Calculated properties

DFT-LDA run on Cs2SnI6 double perovskite, (111) facet, 20.9 Å film finished: surface energy = 0.12 J/m2
PBE+D3(BJ) run on W2TiVS5Te3 [Cm] finished: volume = 19.7 Å³/atom
r²SCAN run on NiAsP [Pca21] finished: density of states within about 0.4 eV of the Fermi level = 0.189 states/eV per atom
DFT-LDA run on Cd3S2Se [P3m1], (11-20) facet, 8.5 Å film finished: calculated smallest direct gap = 1.400 eV